{"formula": "Cs2Li2GeO4", "sg": "P-1", "case": "at 300 K", "xc": "r²SCAN", "lattice thermal conductivity within one 100 nm grain (a) [W/(m K)]": 1.1, "lattice thermal conductivity within one 100 nm grain (b) [W/(m K)]": 0.99, "lattice thermal conductivity within one 100 nm grain (c) [W/(m K)]": 0.68}
{"formula": "BaGeTeO6", "sg": "P-6c2", "case": "at 600 K", "xc": "r²SCAN", "lattice thermal conductivity within one 100 nm grain (a) [W/(m K)]": 4.4, "lattice thermal conductivity within one 100 nm grain (b) [W/(m K)]": 4.4, "lattice thermal conductivity within one 100 nm grain (c) [W/(m K)]": 2.1}
{"formula": "S5 Y2 Zr1", "sg": "Pnma, No. 62", "case": "300 K", "xc": "r²SCAN", "lattice thermal conductivity within one 100 nm grain (a) [W/(m K)]": 1.9, "lattice thermal conductivity within one 100 nm grain (b) [W/(m K)]": 2.5, "lattice thermal conductivity within one 100 nm grain (c) [W/(m K)]": 2.5}
{"formula": "As4 Ca3 In2", "sg": "Pnnm, No. 58", "case": "300 K", "xc": "r²SCAN+rVV10", "lattice thermal conductivity within one 100 nm grain (a) [W/(m K)]": 1.0, "lattice thermal conductivity within one 100 nm grain (b) [W/(m K)]": 1.2, "lattice thermal conductivity within one 100 nm grain (c) [W/(m K)]": 2.2}
{"formula": "ordered W0.25Mo0.75TeS", "sg": "P-6m2, No. 187", "case": "600 K", "xc": "r²SCAN+rVV10", "remark": "metallic, and in good metals electrons carry most of the heat; the lattice part leaves out scattering by electrons, so may be too high", "lattice thermal conductivity within one 100 nm grain (a) [W/(m K)]": 14, "lattice thermal conductivity within one 100 nm grain (b) [W/(m K)]": 14, "lattice thermal conductivity within one 100 nm grain (c) [W/(m K)]": 0.21}
{"formula": "Ba5(PO4)3Br", "sg": "P63/m", "case": "at 300 K", "xc": "r²SCAN", "lattice thermal conductivity within one 100 nm grain (a) [W/(m K)]": 0.84, "lattice thermal conductivity within one 100 nm grain (b) [W/(m K)]": 0.84, "lattice thermal conductivity within one 100 nm grain (c) [W/(m K)]": 1.0}
{"formula": "Al1 Lu3 O6", "sg": "R-3, No. 148", "case": "600 K", "xc": "r²SCAN", "lattice thermal conductivity within one 100 nm grain (a) [W/(m K)]": 3.6, "lattice thermal conductivity within one 100 nm grain (b) [W/(m K)]": 3.6, "lattice thermal conductivity within one 100 nm grain (c) [W/(m K)]": 3.1}
{"formula": "mackinawite (FeS)", "sg": "P4/nmm", "case": "at 600 K", "xc": "r²SCAN+rVV10", "lattice thermal conductivity within one 100 nm grain (a) [W/(m K)]": 4.3, "lattice thermal conductivity within one 100 nm grain (b) [W/(m K)]": 4.3, "lattice thermal conductivity within one 100 nm grain (c) [W/(m K)]": 0.56}